Calculated properties

We ran r²SCAN on Li3Ce2ZrS6 [C2/m] and found that its largest on-site spin moment (sphere-integrated) is 0.99 μ_B.
We ran r²SCAN on CoScSb [#186] and found that its largest on-site spin moment (sphere-integrated) is 1.14 μ_B and its relative energy of the lowest-lying non-altermagnetic spin structure (lowest altermagnet taken as zero) is -39 meV per magnetic atom.